When InCoSc2 (P4/mmm) is calculated with PBEsol, the calculated band gap is 0.00 eV.